Computed values

When a slab model of the orthorhombic Pca21 HfO2 (100) surface (free-standing, 6 cation layers) (polarization along c, fluorine substituted for oxygen 2:1 on both surfaces, 1 O replaced per surface per 25 Å² cell) is calculated with PBEsol on r2SCAN+rVV10 geometries (remark: not checked against measurements; the bare film is only metastable), the reaction energy relative to the bare film per O replaced by 2 F, consuming HF and releasing H2O (negative if favorable) is -2.465 eV.

When substitutional Mg at the Al site in an amorphous Al2O3 stack between Mo(110) electrodes with 6.2 extra O/nm² (in amorphous Al2O3, 9.4 Å from the outermost electrode layer at interface 2, site with 4 O nearest neighbours, areal density 8.9×10¹³ cm⁻²) is calculated with r2SCAN (remark: one site in one model; a lone defect's would differ; not checked against measurements), the formation energy at the electrode's Fermi level (against hcp Mg and fcc Al) is 1.08 eV.

We ran HSE06-D3(BJ)//r2SCAN+rVV10 on the reaction O-H* + Mg(EtCp)2 → O-Mg(EtCp)* + EtCpH (first ligand exchange) on OH-terminated α-cristobalite SiO2(101) with 4.9 OH nm⁻² as single silanols (simulation cell of area 1.63 nm²) (remark: r2SCAN+rVV10 missed its lab check on barriers; the path ends above the lowest product, and the step's own rise may be far lower) and found that its largest energy rise from any state to any later state along the reaction coordinate, including product desorption is 1.10 eV.

When S on a lattice site paired with S on a lattice site (S(Si)–S(Si)) in elemental silicon-I (ground-state structure at each charge state q) is calculated with HSE06, the (2+/+) thermodynamic transition level above the valence band edge is 0.78 eV, the ∂(ε(+2/+1) − E_VBM)/∂P is -9 meV/GPa and the pressure coefficient of E_C − ε(+2/+1) is -8 meV/GPa.

We ran LDA on r2SCAN+rVV10 geometries on a free-standing (101) film of 6 cation layers cut from tetragonal (P42/nmc) Hf0.5Zr0.5O2 (indexed on a 3.6 × 3.6 × 5.2 Å cell, Hf and Zr in alternate planes, bare, doped with 2 Dy for Hf and 1 O vacancy per 45 Å² cell, dopants in the second cation layer) (remark: not checked against measurements) and found that its solution energy per Dy from bixbyite-type (C-type) Dy2O3, precipitating monoclinic HfO2 is -0.766 eV per Dy and its change in vacuum-level discontinuity on dopant incorporation (surface near the dopants minus remote surface) is -1.01 eV.

When vacancy-mediated migration of Mo in RuSi (ruthenium monosilicide) [Pm-3m] (Ru-site substitutional–vacancy pair, vacancy also on the Ru site) is calculated with RPBE on r2SCAN geometries (remark: the same calculation in r2SCAN missed its lab check; may not be converged with the cell's size; an upper bound), the activation energy of diffusion at a fixed vacancy concentration is 3.31 eV.

We ran RPBE on an added P atom in RhSi (rhodium monosilicide) [Pnma] (kick-out configuration on an Si site) (remark: not checked against measurements; a lower pair with a displaced host atom isn't counted; may not be converged with the cell's size; may depend on the cell's size; probably only metastable against splitting into two defects) and found that its formation energy relative to the most stable P site in the extreme Rh-rich limit, where a native defect has zero formation energy is 4.38 eV, its formation energy relative to the most stable P site in the extreme Si-rich limit, where a native defect has zero formation energy is 1.54 eV and its defect formation energy relative to the lowest-energy P site, with chemical potentials halfway between their extremes is 2.96 eV.

We ran r2SCAN on HSE06 geometries on Fe on Ge's site in rutile GeO2 [P42/mnm] (charge 0, spin 1, about D2h symmetry, nucleus: O with 3 Ge at 1.87 to 1.91 Å, 3.45 Å from the atom with the most spin, mean of 4 alike) and found that its electric quadrupole interaction constant eQV_zz/h of O-17 is 7.77 MHz and its site spin magnetisation (Voronoi-cell integration) is 0.002 electrons.